Computed values

Rb<sub>2</sub>CaH<sub>4</sub>(001) on top of SnO<sub>2</sub>(100) by r²SCAN+rVV10 with HSE06 band edges → band offset VBM(Rb<sub>2</sub>CaH<sub>4</sub>) − VBM(SnO<sub>2</sub>) 2.81 eV, band offset CBM(Rb<sub>2</sub>CaH<sub>4</sub>) − CBM(SnO<sub>2</sub>) 4.38 eV
Pca21 ZrO2(110) on Fm-3m PbS(110) by r²SCAN+rVV10 with HSE06 band edges → band offset VBM(ZrO<sub>2</sub>) − VBM(PbS) -2.91 eV, band offset CBM(ZrO<sub>2</sub>) − CBM(PbS) 2.15 eV